Calculated properties

According to PBEsol ΔSCF on r²SCAN+rVV10 geometries, a surface Zn atom (bonded to H and 3 O; 1.0 Å below the adsorbate-free surface's top heavy atom) beside reacted SiHMe3 (split into C3H9Si (on O) and H (on Zn)) on hydroxylated wurtzite ZnO(0001), with 5.6 bridging OH per nm² (coverage 0.92 per nm²) (remark: its lab check passed, but had no case like this; the slab has an unscreened polarization field; the slab's own field lowers the top's lines by roughly 0.2 eV against the substrate's; other products may be lower) has a XPS chemical shift of Zn 2p3/2 from the substrate component of -0.07 eV.